Compound  Space group  Case  Functional  Remark  Result
reaction SiH2I2* → SiH2I* + I* on Si-terminated PtSi(011) (axes b < a < c) precovered with 3.8 CH2CHCH2 per nm²  -  1.58 nm² cell  RPBE//rev-vdW-DF2  the barrier may be too high, as the path starts above the reactants' lowest state  reverse E_a relative to isolated adsorbed products 1.88 eV; transition-state level on the energy profile, with the gas-phase reactant as zero 1.72 eV
gaseous SeOF3  -  name: trifluorooxoselenium  ωB97M-V//ωB97X-D3(BJ)  -  EA_ad 5.14 eV
atomic F adsorbed on amorphous HfO2 with 6.7 F per nm²  -  coverage 0.84 per nm²  r²SCAN+rVV10  one small patch, and a learned potential made the glass; the surface is metastable, as it has a lower form  shortest bond from adsorbate F to surface Hf 1.93 angstrom
short-circuited Au(001)/BaTiO3(001)/Au(001) capacitor with a tetragonal P4mm film  -  17 cation planes thick, ending in BaO, fcc Au strained to fit the film, abrupt single-domain model  HSE06 band edges on the r²SCAN+rVV10 line-up  this method missed its lab check  n-type Schottky barrier with polarisation pointing away from the interface 1.79 eV; electron Schottky barrier height with polarization pointing toward the interface 1.30 eV; hole barrier Φ_h at the interface with negative bound polarization charge 1.53 eV; hole barrier height for polarization directed toward the interface 2.02 eV
transformation of surface-bound Ta(NH)Cl2 into surface-bound Ta(HCl)NCl on the nitrogen-terminated (10-11) face of epsilon-TaN  -  -  harmonic transition-state theory on RPBE//rev-vdW-DF2  only an estimate, as no saddle converged; further bonds break past the saddle  log10(k_f/s⁻¹) at 200 °C -10.7; log10(k_f/s⁻¹) at 300 °C -6.3; log10(k_f/s⁻¹) at 400 °C -3.2; base-10 logarithm of the reverse reaction rate constant in s⁻¹ at 300 °C 13.1
LiAl (lithium aluminide)  Fd-3m  Li_Al–V_Al defect complex  r²SCAN + transition-state theory with r²SCAN vibrations  this method missed its lab check on diffusion in compounds; its lowest form is Li vacancy plus 2 × Li on Al's site  log10 D_d (D_d in cm²/s, diffusivity of the defect itself, T = 300 °C) -14.3
Pb-substituted anatase TiO2 with 2 Pb on the Ti sublattice and 2 vacancies on the O sublattice per 8 f.u.  -  lowest arrangement found, stress-free, space group P-1, the ideal anatase cell's axes a ≤ b  DFT-PBEsol  the same calculation in PBEsol on the r2SCAN+rVV10 structure missed its lab check; the anatase cell is probably only metastable  electronic contribution to the permittivity along a 5.31; ε_∞ along b 4.92; high-frequency relative permittivity parallel to the c axis 5.53
In2O3 in the amorphous state  -  O atom (bonded to 3 In; 3.97 Å from the defect) at interstitial H (charge -1; as H on metal; nearest metals In at 1.8 Å, In at 2.0 Å, In at 3.1 Å, In at 3.4 Å and In at 3.4 Å)  DFT-r2SCAN  such values missed their lab check; a learned potential made the glass; usually not the lowest form at this charge; includes a lasting rearrangement of the glass  ¹⁷O quadrupole coupling C_Q (eQV_zz/h) 2.56 MHz; quadrupole asymmetry parameter η 0.34
tmeda adsorbed on Si-terminated CoSi2(111)  -  tmeda: tetramethylethylenediamine  detailed balance with unit sticking on r²SCAN+rVV10//rev-vdW-DF2  the same calculation in rev-vdW-DF2 missed its lab check on binding energies  log10 k_des (s⁻¹) at 200 °C 0.4; log10 k_des (s⁻¹) at 300 °C 3.6; log10 k_des (s⁻¹) at 400 °C 5.9
adsorbed SiClI on Si-terminated TaSi2(10-12)  -  -  r²SCAN+rVV10//rev-vdW-DF2  the same calculation in rev-vdW-DF2 missed its lab check; some starts fell apart, so it may be short-lived  formation energy ΔE_f with respect to gaseous HCl, SiH4, HI and H2 -2.30 eV
transition state of the gas-phase ligand exchange Ni(CH2CHCH2)Cp + AlI3 → NiCpI + Al(CH2CHCH2)I2  -  singlet path, step 1 of 2  ωB97X-D3(BJ)  spin-contaminated  Ni–C separation for the bond that undergoes scission in the reaction 1.96 angstrom; Ni-C Mayer bond order (bond broken by the reaction) 1.57; Al–I separation for the bond that undergoes scission in the reaction 2.51 angstrom; Al-I Mayer bond order (bond broken by the reaction) 0.98; nickel–iodine distance for the bond that the reaction forms 3.18 angstrom; Mayer bond order of the new Ni–I bond made by the reaction 0.18
otherwise H-passivated Si(110) surface  -  reaction CH3* + H* → CH4(g) (recombinative desorption) at two bonded surface atoms (Si-CH3 and Ge-H), 1.25 nm² cell  transition-state theory on HSE06-D3(BJ)//r²SCAN+rVV10 with a CCSD(T) cluster correction  r2SCAN+rVV10 missed its lab check on barriers; a higher saddle may lie on the way  log10 of the rate constant in s⁻¹ at 400 °C -7.9; log10 of the rate constant in s⁻¹ at 600 °C -3.0; log10 of the rate constant in s⁻¹ at 800 °C 0.0; log10 of the rate constant in s⁻¹ at 1000 °C 2.1
gas-phase protolytic ligand exchange between WF6 and CH3CH(CH3)OH forming W(CH3CH(CH3)O)F5 and HF  -  -  PW6B95-D3(BJ)//ωB97X-D3(BJ)  the same calculation in ωB97M-V missed its lab check on activation energies  enthalpy barrier at 298 K with respect to the free reactants on the singlet potential energy surface 45.8 kJ mol⁻¹
dissociative electron attachment to gas-phase TiCl2(OH)2 yielding Cl⁻ and TiCl(OH)2  -  -  B2GP-PLYP-D3(BJ)//ωB97X-D3(BJ)  not checked against measurements  thermochemical threshold at 0 K 0.60 eV
decomposition of chemisorbed or physisorbed CH3 to surface-bound CH2 and H on Hf/N-terminated HfN(100)  -  -  RPBE//rev-vdW-DF2  not checked against measurements; the program warned about an electronic state  energy of reaction with all species adsorbed separately 0.82 eV
amorphous oxide of In and Zn in the atomic ratio 5:1  -  O atom (bonded to 3 In at 2.07 to 2.09 Å), defect-free, quenched sample 2  HSE06 on r²SCAN geometries  such values missed their lab check; a learned potential made the glass  ¹⁷O quadrupole coupling C_Q (eQV_zz/h) 4.79 MHz
unsupported (011) nanosheet comprising 5 cationic layers of antipolar Pbca-ZrO2  -  indexed on a 10.1 × 5.3 × 5.1 Å cell, bare  r²SCAN+rVV10  not checked against measurements  modulus of the in-plane polar displacement u_IP (cations relative to anions, slab centre) 0.042 angstrom; absolute value of the out-of-plane polar displacement u_OOP (cations relative to anions, slab centre) 0.000 angstrom
gaseous Nb(CH3O)I4  -  -  ωB97X-D3(BJ)  -  net dipole moment 3.71 D
the gas-phase dissociative ionization e⁻ + AlH2(iPr) → AlH2 + iPr⁺ + 2 e⁻  -  -  ωB97M-V//ωB97X-D3(BJ)  not checked against measurements  thermochemical threshold at 0 K 10.33 eV
regular Zn-O bonding site near the all-amorphous interface of Al2O3 on InGaZn4O7  -  0.2 Å into the amorphous Al2O3 from interface 1, total charge 0, reaction: among the atoms of Zn-O + HF, a step that breaks Zn-O, O-H, O-Al, Al-O, Al-O, Al-O, Al-O and F-H and forms Ga-O, O-Al, O-Al, O-Al, Al-O, Al-F, Al-O, Al-O, Al-O, Al-F, Al-O and O-H  DFT-r2SCAN  one path at one site in one model; an end point may not be fully relaxed; the path dips below its start; not checked against measurements  initial-state energy, E_IS, with the lone neutral site and HF in the gas phase as the energy zero 0.21 eV
gaseous SiF2(NHMe)  -  name: difluoro(methylamido)silicon  binary-encounter-Bethe (BEB) theory on Hartree-Fock orbitals with an ωB97M-V threshold  not checked against measurements  electron-impact TICS at 70 eV 8.84 Å²; electron-impact TICS at 100 eV 9.01 Å²; electron-impact TICS at 200 eV 7.65 Å²; electron-impact TICS at 500 eV 4.75 Å²; electron-impact TICS at 1000 eV 2.95 Å²
gaseous SiCl4(AsH3)  -  -  PBE0-D3(BJ)  -  distance from the central Si to the ligand Cl atom 2.021 angstrom; distance from the central Si to the ligand As atom 4.204 angstrom; intrinsic atomic orbital (IAO) charge of the central Si atom 1.13 e; QTAIM atomic charge q(Si) at the central atom 2.96 e
CH3O adsorbed on Mo(110) precovered with 6.2 Br per nm²  -  1.12 nm² cell  RPBE//rev-vdW-DF2  the same calculation in rev-vdW-DF2 missed its lab check on clean surfaces  formation energy E_f with respect to gaseous CH4, H2O and H2 0.62 eV; change in E_ads with respect to the pristine surface (positive = less strongly bound) 0.31 eV
loss of O⁺ from gas-phase OsOF4⁺ leaving neutral OsF4  -  -  ωB97M-V//ωB97X-D3(BJ)  not checked against measurements; far from the other functionals; a ground state's spin is unsure  ΔE_diss(0 K) 7.16 eV